Computed values

With ωB97M-V//r²SCAN+rVV10, we obtain for the reaction Hf(C2H5)2* + F* + C2H6(g) → Hf(C2H5)3* + HF(g) at a top Hf atom (originally bonded to 6 F; already out on the surface, 6.3 Å from its lattice site) on fluorinated (-111) facet of m-HfO2 carrying 18.3 F per square nanometre (1.31 nm² supercell with the surface rebuilt) (remark: not checked against measurements; the surface has many rebuilt forms, and lower ones may exist; the surface is metastable, as it has a lower form) a reaction energy of the ligand's uptake of 2.55 eV.